BaHInSn (space group P3m1, #156) by HSE06 → computed band gap 0.89 eV
AsC₂InTa₄ (space group P6̄m2, #187), In_As[0] defect, supercell size: 32 atoms by HSE06 → density of states N(E) averaged over approximately EF ± 0.4 eV 0.297 states/eV per atom
AlGa₂InP₄ (space group I4̄, #82), Cd_Al defect, substitution level 1/4 by HSE06 → computed widest DOS gap near the Fermi level EF 2.110 eV, computed occupied-unoccupied gap 0.000 eV
GaAl7P8 (space group P3m1), neutral Li interstitial, 48-atom cell, from the pure elements by SCAN+rVV10 (remark: doubtful: it includes the strain energy of another functional's geometry) → defect formation enthalpy ΔHf 0.61 eV
RuSn (space group Cmmm) by r2SCAN → magnetic moment 0.41 μ_B/atom
C₄CrTi₃ (space group R3̄m, #166) by PBEsol → density of states N(E) averaged over approximately EF ± 0.4 eV 0.423 states/eV per atom, spin polarization ratio near the Fermi energy 5.94 %, maximum local spin moment 0.161 Bohr magnetons
SSb₄Te₅ (space group C2/m, #12), atomically thin sheet, 1 layer thick by PBEsol+D3(BJ) → VBM depth below vacuum 4.72 eV
Ca2PtAu (space group Amm2), (010) surface, 3.9 Å film by r2SCAN → average nearest-neighbor distance 2.786 angstrom, slab thickness between the outermost nuclei 2.771 angstrom, shortest interatomic contact 2.765 angstrom
Co₇Ge₂PdSi₂ (space group Pm, #6) by HSE06 (remark: doubtful: the cells may be in different spin or electronic states, so their differences needn't come from the stated change) → density of states N(E) averaged over approximately EF ± 0.4 eV 0.193 states/eV per atom, spin polarization ratio near the Fermi energy 11.63 %, maximum local spin moment 1.748 Bohr magnetons
F₅Li₂Mn (space group C2/c, #15), Va_Li[0] defect, 32-atom supercell, elemental reference states by PBEsol → defect formation enthalpy ΔHf 3.80 eV
CuO₆SrTe (space group P312, #149), Liᵢ[0] defect, supercell size: 27 atoms by HISS → total magnetic moment per cell 4 Bohr magnetons
MgMo₂Si₂ (space group P4/mbm, #127), Ta_Mo defect, substitution level 1/12 by PBEsol → substitutional energy 0.01 eV
PtTi₄Zn(110) surface (space group P4/mmm, #123), 8.8 Å slab by r2SCAN → average nearest-neighbor distance 2.660 angstrom, slab thickness between the outermost nuclei 7.204 angstrom, shortest interatomic contact 2.646 angstrom
Ga₂In₂Mg (space group P4/mbm, #127) by PBEsol → density of states N(E) averaged over approximately EF ± 0.4 eV 0.444 states/eV per atom
ReSTe (space group F4̄3m, #216), W_Re defect, substitution level 1/16 by r2SCAN (remark: doubtful) → substitutional energy -0.61 eV
Ti6Fe4AlIn (space group I4/mmm) by BEEF-vdW → ΔEf -0.30 eV/atom
CrSeI (space group Pmmn), sheet, 2 layers by rVV10 → VBM depth below vacuum 5.39 eV
Al₃NiY(001) surface (space group Pnma, #62), 15.8 Å slab by PBEsol → surface energy σ 1.85 J m-2
Co2Pt (space group C2/m) by BLYP → density of states N(E) averaged over approximately EF ± 0.2 eV 1.137 states/eV per atom, spin polarization ratio near the Fermi energy -62.48 %, maximum local spin moment 1.703 Bohr magnetons
CuNi₃(010) surface (space group C2/m, #12), 3.7 Å slab by PBEsol → WF 4.57 eV
CoCuPtTi (space group P2₁/m, #11) by HSE12s → density of states N(E) averaged over approximately EF ± 0.4 eV 0.291 states/eV per atom
CdMgSSe(010) surface (space group Pm, #6), 6.2 Å slab by r2SCAN → E_vac − E_CBM 3.51 eV
C₂Ge₅Si₆Sn (space group P1, #1), Sb_Ge defect (site 1 of 5), substitution level 1/10 by r2SCAN → unit-cell parameter a 3.783 angstrom, unit cell dimension b 6.511 angstrom, unit cell dimension c 11.13 angstrom, ⟨dNN⟩ (dopant site, 4-fold coordination) 2.566 angstrom, relative change in volume per atom 2.141 %
Fe₂Ni₃Pd₃ (space group Pmmm, #47) by PBEsol → unit-cell parameter a 3.635 angstrom, unit cell dimension b 3.707 angstrom, unit cell dimension c 7.346 angstrom